First-principles data

C6H16I2N2Pd (space group C2/c, no. 15), at 2 GPa by rVV10 -> effective mass of electrons 1.00 m_e
ordered In0.6Ga0.4P (space group P4/mmm, no. 123) by DFT-PBEsol -> optical reflectance for 589 nm light 63.37 %, n(589 nm) 3.345, absorption index k at 589 nm 4.201, n(193 nm) 0.827, absorption index k at 193 nm 2.419
Hf4N (space group Cmce, no. 64), at 10 GPa by MS-PBEl -> mean density of states in a window of roughly ±0.2 eV centred on E_F 0.586 states/eV per atom
Ru6Al4SiGe (space group C2/m, no. 12), uniaxial [100] strain of -0.5% by optB88-vdW -> mean density of states in a window of roughly ±0.4 eV centred on E_F 0.558 states/eV per atom